[BEEF-vdW on rescaled rev-vdW-DF2 geometries] Sc incorporated at one Si lattice site in the surface plane of NiSi(111) with mixed Ni–Si termination, cell edges b₀ < a₀ < c₀ (remark: the same calculation in rev-vdW-DF2 missed its lab check on pure metals): energy to replace one silicon atom with scandium using the elemental solids as reservoirs = -0.98 eV, seg. energy (ref. like site at depth 4.9 Å, negative favors this site) = -0.96 eV